First-principles data

| Formula | Case | Method | Remark | ¹⁷O QCC (C_Q) [MHz] |
|---|---|---|---|---|
| amorphous In-Ga-Zn oxide (In:Ga:Zn = 10:1:1) | O atom (bonded to 4 In at 2.25 to 2.40 Å), defect-free, quenched sample 6 | r²SCAN with semicore states | such values missed their lab check; a learned potential made the glass | -3.08 |